| Formula | Symmetry | Case | Functional | Remark | Work function [eV] |
|---|---|---|---|---|---|
| Ta4Ru5Zn | P4/mmm | (110) facet, 4.5 Å film | HSE12 | - | 4.56 |
| Zr6N2O | Pnnm | (001) facet, 4.9 Å film | vdW-DF2 | - | 3.58 |
| La2H5 | I41/amd | (110) facet, 3.9 Å film | HISS | - | 1.84 |
| La2Pd6B | P-3m1 | (0001) facet, 5.3 Å film | HSE12s | doubtful | 3.42 |
| Rh2Pt | Pnma | (100) facet, 8.1 Å film | AM05 | - | 4.52 |
| RuCuAl2 | Fm-3m | (110) surface, 10.5 Å film | DFT (PBEsol) | - | 4.79 |
| YNbSn | P4/nmm | (100) surface, 6.2 Å film | rev-vdW-DF2 | - | 3.86 |
| Mn2Fe3Al4 | P-3m1 | (10-10) facet, 10.6 Å film | DFT (PBEsol) | - | 4.22 |
| CrB-type MnB | - | (100) facet, 8.7 Å film | r2SCAN meta-GGA | - | 4.06 |
| CrRh | Cmmm | (100) facet, 5.7 Å film | vdW-DF-C09 | - | 4.63 |
| Hf3Mo2Pd | Cmmm | (010) facet, 20.6 Å film | r2SCAN meta-GGA | - | 4.48 |
| La3Pd2Si2N3 | I4/mmm | (100) facet, 3.9 Å film | DFT (PBEsol) | - | 2.67 |
| Ca5Ag | P4/mmm | (110) facet, 5.3 Å film | r2SCAN+SOC | - | 2.66 |
| ZrIr2Si | - | thin film exposing the (001) face, about 10 Å thick (on the ordered crystal's own axes), with Ni for the outermost Ir | HSE06 hybrid DFT | - | 4.29 |
| ordered In0.25Ga0.25Al0.5N | C2/m | (010) facet, 4.5 Å film | r2SCAN+D4 | - | 4.57 |
| ordered Rb0.5K0.5PtO2 | Amm2 | (010) facet, 4.7 Å film | TM | doubtful | 2.99 |